When a Sc_Al center in Al1 As1 (charge-state-specific ground-state geometry) is calculated with hybrid DFT (HSE06) (remark: not checked against measurements), the V_rel (q = 0) is 10.9 Å3, the formation energy sensitivity to equibiaxial tensile strain in the (001) plane for the defect with charge 0, ∂E_form/∂ε is -54 meV/% and the ∂E_form/∂ε for [110] uniaxial loading with free lateral relaxation, tensile strain positive, charge 0 is -26 meV/%.
We ran DFT (r2SCAN) on a nearest-neighbor Pt_Si–Te_Si pair in Si (charge-state-specific ground-state geometry) (remark: the spin is unsure) and found that its V_rel (q = 0) is 11.5 Å3, its minimum dE_f/dε over defect orientations for biaxial tensile strain in the (001) plane, charge state 0 is -177 meV/%, its maximum dE_f/dε over defect orientations for biaxial tensile strain in the (001) plane, charge state 0 is -44 meV/%, its strain derivative of the defect formation energy for uniaxial stress along [110] (tensile strain positive), charge state 0, minimum over defect orientations is -109 meV/% and its maximum ∂E_form/∂ε over orientations, uniaxial tension along [110] with lateral relaxation, charge state 0 is 33 meV/%.
When a nearest-neighbor N_O–Sc_Mg pair in Mg1 O1 (charge-state-specific ground-state geometry) is calculated with hybrid DFT (HSE06) (remark: not checked against measurements), the V_rel (q = 0) is 6.8 Å3, the minimum dE_f/dε over defect orientations for biaxial tensile strain in the (001) plane, charge state 0 is -99 meV/%, the maximum dE_f/dε over defect orientations for biaxial tensile strain in the (001) plane, charge state 0 is -90 meV/%, the strain derivative of the defect formation energy for uniaxial stress along [110] (tensile strain positive), charge state 0, minimum over defect orientations is -47 meV/% and the maximum ∂E_form/∂ε over orientations, uniaxial tension along [110] with lateral relaxation, charge state 0 is -43 meV/%.
When a nearest-neighbor Be_Al–V_N pair in Al1 N1 (charge-state-specific ground-state geometry) is calculated with DD-r2SCAN (remark: not checked against measurements), the relaxation volume at charge +1, Fermi level at the top of the valence band is -1.1 Å3, the ΔV_rel (q = +1, EF = EC) is 6.0 Å3, the strain derivative of the defect formation energy, dE_f/dε, for biaxial tension in the (001) plane, q = +1, EF at the VBM is 91 meV/%, the strain derivative of the defect formation energy for uniaxial stress along [100] (tensile strain positive), charge state +1, EF at the VBM, minimum over defect orientations is 14 meV/% and the strain coefficient of the formation energy (tension positive) for uniaxial loading along [100] with free lateral relaxation, most positive over orientations, charge +1, Fermi level at EV is 70 meV/%.
We ran DD-r2SCAN on a nearest-neighbor B_Si–Zr_Si pair in α-quartz SiO₂ [P3₂21, #154] (charge-state-specific ground-state geometry) (remark: not checked against measurements) and found that its relaxation volume at charge -1, Fermi level at the top of the valence band is 8.8 Å3, its ΔV_rel (q = -1, EF = EC) is -11.9 Å3, its strain derivative of the defect formation energy, dE_f/dε, for biaxial tension in the (001) plane, q = -1, EF at the VBM is -51 meV/%, its strain derivative of the defect formation energy for uniaxial stress along [100] (tensile strain positive), charge state -1, EF at the VBM, minimum over defect orientations is -66 meV/% and its strain coefficient of the formation energy (tension positive) for uniaxial loading along [100] with free lateral relaxation, most positive over orientations, charge -1, Fermi level at EV is 46 meV/%.
When a nearest-neighbor B_Ga–Mg_Ga pair in Ga1 N1 (charge-state-specific ground-state geometry) is calculated with hybrid DFT (HSE06) (remark: not checked against measurements), the relaxation volume at charge -1, Fermi level at the top of the valence band is -10.4 Å3, the ΔV_rel (q = -1, EF = EC) is -16.5 Å3, the strain derivative of the defect formation energy, dE_f/dε, for biaxial tension in the (001) plane, q = -1, EF at the VBM is 205 meV/%, the strain derivative of the defect formation energy for uniaxial stress along [100] (tensile strain positive), charge state -1, EF at the VBM, minimum over defect orientations is 54 meV/% and the strain coefficient of the formation energy (tension positive) for uniaxial loading along [100] with free lateral relaxation, most positive over orientations, charge -1, Fermi level at EV is 81 meV/%.
We ran DD-r2SCAN on La on Hf's site next to a vacancy of O in HfZrO4 [Pc] (an ordered alloy, in its lowest form at each charge) (remark: not checked against measurements) and found that its relaxation volume at charge +1, Fermi level at the top of the valence band is 8.7 Å3, its ΔV_rel (q = +1, EF = EC) is 10.9 Å3, its strain derivative of the defect formation energy, dE_f/dε, for biaxial tension in the (001) plane, q = +1, EF at the VBM is -131 meV/% and its strain derivative of the defect formation energy under uniaxial tension along [100], charge state +1, Fermi level at the VBM is -86 meV/%.
When a nearest-neighbor Ta_Zr–V_Zr pair in monoclinic ZrO₂ (charge-state-specific ground-state geometry) is calculated with DFT (r2SCAN) (remark: not checked against measurements), the relaxation volume at charge -3, Fermi level at the top of the valence band is 3.7 Å3, the ΔV_rel (q = -3, EF = EC) is 3.3 Å3, the strain derivative of the defect formation energy, dE_f/dε, for biaxial tension in the (001) plane, q = -3, EF at the VBM is -140 meV/% and the strain derivative of the defect formation energy under uniaxial tension along [100], charge state -3, Fermi level at the VBM is -131 meV/%.
When a nearest-neighbor N_O–V_La pair in rhombohedral perovskite LaAlO₃ (charge-state-specific ground-state geometry) is calculated with DD-r2SCAN (remark: rough, as the host's stress is far from linear; not checked against measurements), the relaxation volume at charge +1, Fermi level at the top of the valence band is 3.1 Å3 and the ΔV_rel (q = +1, EF = EC) is 1.8 Å3.
We ran DD-r2SCAN on Mn on In's site in zinc-blende InP [F-43m] (in its lowest form at each charge) and found that its relaxation volume at charge -1, Fermi level at the top of the valence band is -6.5 Å3, its ΔV_rel (q = -1, EF = EC) is -20.5 Å3, its strain derivative of the defect formation energy, dE_f/dε, for biaxial tension in the (001) plane, q = -1, EF at the VBM is 26 meV/% and its strain derivative of the defect formation energy under uniaxial tension along [110], charge state -1, Fermi level at the VBM is 13 meV/%.
We ran hybrid DFT (HSE06) on a nearest-neighbor Cd_Be–V_Be pair in wurtzite BeO [P6₃mc, #186] (at the energy minimum of the migration path) (remark: a rival form or path lies close; not checked against measurements) and found that its relaxation volume at charge -2, Fermi level at the top of the valence band is 20.1 Å3 and its ΔV_rel (q = -2, EF = EC) is 4.1 Å3.
We ran hybrid DFT (HSE06) on a nearest-neighbor Ta_Hf–Y_Hf pair in monoclinic HfO₂ [P2₁/c, #14] (charge-state-specific ground-state geometry) (remark: not checked against measurements) and found that its relaxation volume at charge +1, Fermi level at the top of the valence band is 3.5 Å3 and its ΔV_rel (q = +1, EF = EC) is 3.5 Å3.
When a nearest-neighbor C_As–Sn_Ga pair in As1 Ga1 (charge-state-specific ground-state geometry) is calculated with DFT (r2SCAN), the V_rel (q = 0) is -16.2 Å3, the formation energy sensitivity to equibiaxial tensile strain in the (001) plane for the defect with charge 0, ∂E_form/∂ε is 84 meV/%, the strain derivative of the defect formation energy for uniaxial stress along [110] (tensile strain positive), charge state 0, minimum over defect orientations is 38 meV/% and the maximum ∂E_form/∂ε over orientations, uniaxial tension along [110] with lateral relaxation, charge state 0 is 44 meV/%.